r2SCAN run on MgSeO4 (I-4), -0.75% biaxial strain in the (001) plane finished: frequency of the lowest Γ-point optical mode (negative values denote imaginary frequencies) = 100.1 cm-1, average high-frequency dielectric constant = 2.117, n∞ (orientational average) = 1.455, linear birefringence (e-ray index minus o-ray index) = 0.006
r2SCAN+D3(BJ) run on orthorhombic N3Cl (No. 36), at p = 8 GPa finished: frequency of the lowest Γ-point optical mode (negative values denote imaginary frequencies) = 106.7 cm-1
HSE06 run on D022 TaPd3 (No. 139), (001)-plane biaxial strain: +3% finished: frequency of the lowest Γ-point optical mode (negative values denote imaginary frequencies) = 103.2 cm-1
r2SCAN run on monoclinic GaAl2BAs4 (No. 6) finished: frequency of the lowest Γ-point optical mode (negative values denote imaginary frequencies) = 86.30 cm-1